AlCu2InO4 (P2/m) by DFT-r2SCAN → hole mass (harmonic mean over directions) 1.160 m_e
hafnium germanate (P-421m) by DFT-r2SCAN → hole mass (harmonic mean over directions) 1.882 m_e
Y2Se2Te (I-4m2) by DFT-PBE → hole mass (harmonic mean over directions) 1.018 m_e, elastic constant C11 65.41 GPa, elastic constant C12 31.42 GPa, elastic constant C13 36.50 GPa, elastic constant C33 97.53 GPa
AuI2K5O2 (Pbam), at p = 2 GPa by WC (remark: doubtful: the result may have an error that comes from the set-up or the analysis) → hole mass (harmonic mean over directions) 5.532 m_e
Ge2N4Si (P21/m), +3% biaxial strain parallel to (010), zero out-of-plane strain by DFT (LDA) (remark: doubtful) → hole mass (harmonic mean over directions) 6.454 m_e
Se10Sn4Zr (P-3m1) by r²SCAN+rVV10 → hole mass (harmonic mean over directions) 0.503 m_e
selenium tetrabromide (P212121) by DFT (LDA) → hole mass (harmonic mean over directions) 1.966 m_e
O9Pb3Ti2Zr (Pm), under uniaxial strain of -1.5% in the [010] direction, other dimensions fixed by DFT-r2SCAN (remark: doubtful) → hole mass (harmonic mean over directions) 0.551 m_e
potassium iodide (Fm-3m), at p = 3 GPa by r²SCAN+D3(BJ) → hole mass (harmonic mean over directions) 0.848 m_e
Ge3O8Si (R-3), -0.8% axial strain in the [1-100] direction by PBE+D3 → hole mass (harmonic mean over directions) 0.817 m_e
Cd2V2O7 (C2/m) by DFT-PBE → hole mass (harmonic mean over directions) 2.056 m_e
GeO4Zr (Pmmn) by DFT-PBEsol → hole mass (harmonic mean over directions) 1.668 m_e